DFT results

ZrVMoN3 [I4mm]; MACE-MPA-0 (machine-learned potential); Hill-averaged shear modulus G_H: 81.45 GPa; VRH-averaged elastic modulus E: 221.3 GPa; C11: 440.5 GPa; C12: 254.0 GPa; C13: 145.9 GPa; C33: 402.4 GPa
C8H10N2Se6 [P1]; rVV10; Hill-averaged shear modulus G_H: 5.84 GPa; VRH-averaged elastic modulus E: 15.66 GPa; Poisson's ratio (Voigt–Reuss–Hill average): 0.342
Si3O4 [P21/c]; rVV10; Hill-averaged shear modulus G_H: 77.22 GPa; VRH-averaged elastic modulus E: 174.3 GPa; Poisson's ratio (Voigt–Reuss–Hill average): 0.128
Sn4P5 [C2/m]; SevenNet-l3i5 (machine-learned potential) (remark: doubtful: it relaxed to a cell whose proportions differ from the given one's by over 8%); Hill-averaged shear modulus G_H: 19.95 GPa; VRH-averaged elastic modulus E: 52.46 GPa; Poisson's ratio (Voigt–Reuss–Hill average): 0.315; polycrystalline longitudinal elastic wave velocity v_l: 3.880 km s⁻¹; aggregate shear-wave velocity V_S: 2.017 km s⁻¹; Θ_D (elastic): 234.0 K
SrPd2GaAl [I-4m2]; MACE-MPA-0 (machine-learned potential); Hill-averaged shear modulus G_H: 21.29 GPa; VRH-averaged elastic modulus E: 57.50 GPa; C11: 91.63 GPa; C12: 38.58 GPa; C13: 58.39 GPa; C33: 84.53 GPa
Hf2Rh2Zn [Immm]; SevenNet-l3i5 (machine-learned potential); Hill-averaged shear modulus G_H: 21.62 GPa; VRH-averaged elastic modulus E: 62.16 GPa; Poisson's ratio (Voigt–Reuss–Hill average): 0.437; polycrystalline longitudinal elastic wave velocity v_l: 4.043 km s⁻¹; aggregate shear-wave velocity V_S: 1.349 km s⁻¹; Θ_D (elastic): 175.8 K
FeCo4Zn5 [P4/mmm]; SevenNet-l3i5 (machine-learned potential) (remark: doubtful: it relaxed to a cell whose proportions differ from the given one's by over 8%); Hill-averaged shear modulus G_H: 52.11 GPa; VRH-averaged elastic modulus E: 139.6 GPa; C11: 209.2 GPa; C12: 86.31 GPa; C13: 131.4 GPa; C33: 187.4 GPa
BeMnO2 [I-42d], on the lattice of BeCdO2; PBEsol; Hill-averaged shear modulus G_H: 58.66 GPa; VRH-averaged elastic modulus E: 149.0 GPa; C11: 203.8 GPa; C12: 68.51 GPa; C13: 88.32 GPa; C33: 112.1 GPa